Computed values

With PBEsol, we obtain for Tl$_5$AlGa$_3$Hf$_3$ (F222, #22) a formation energy of -0.06 eV/atom.
With PBEsol, we obtain for TiZnCu$_2$S$_4$ (Pmn2$_1$, #31) a formation energy of -0.77 eV/atom.